DFT results

CGa₂O (space group P-6m2) by SevenNet-l3i5 (machine-learned potential) => heat of formation -0.41 eV/atom
HfGeSi2O8 (space group Imm2), +2% biaxial strain in the (001) plane by GLLB-SC => conduction-band effective mass 0.41 mₑ
Ni₃Si (space group Pm-3m), ε_biax = +2% in the (001) plane by PET-OMat-S (machine-learned potential) => lowest zone-center optical phonon frequency (negative if imaginary) 172.5 cm^-1
BCoNi (space group Fmmm) by WC => net magnetization 0.00 μ_B/atom
S₂Se₅Sn₇ (space group C2/m) by DFT (LDA) (remark: doubtful: it includes the strain energy of another functional's geometry) => heat of formation -0.45 eV/atom
O₆SnSr₂Zr (space group I4/m) by MACE-MPA-0 (machine-learned potential) => cell volume per atom 14.0 Å³ per atom
ReS₄Ta (space group P-6m2) by DFT (LDA) => mean density of states in a window of roughly ±0.2 eV centred on EF 0.736 states/eV per atom
O₃SiZn (space group R32), ε_biax = +1% in the (0001) plane by rigid-ion Morse (force field) => elastic strain energy 2.603 meV per atom, ⟨σ∥⟩ (tension positive) 4.577 GPa
AgAuBi₂Cd₂ (space group R3m), ε_biax = +0.5% in the (0001) plane by SevenNet-l3i5 (machine-learned potential) => elastic strain energy 0.128 meV per atom, ⟨σ∥⟩ (tension positive) 0.156 GPa
Br₆Hg₂Sn, free-standing 2D crystal by GLLB-SC => computed band-gap energy 2.53 eV
In₅N₆Sc (space group P31m) by DFT-HSE06 => computed Eg (direct) 1.622 eV
VN (space group P63/mmc), -3% biaxial strain in the (0001) plane, other dimensions held by DFT-r2SCAN (remark: without LO-TO splitting) => highest phonon wavenumber at q = 0 (without LO–TO splitting) 656 cm^-1